Simulation summary

Sc$_{2}$LiAgSe$_{4}$ (space group Ima2) was studied in HSE06, where its average distance d$_{avg}$ from Li to the 4 nearest atoms equals 2.551 angstrom.
Na$_{2}$Li$_{3}$RuO$_{4}$ (space group C2) was studied in HSE06, where its average distance d$_{avg}$ from Li to the 4 nearest atoms equals 2.052 angstrom and its average distance d$_{avg}$ from Na to the 4 nearest atoms equals 2.225 angstrom.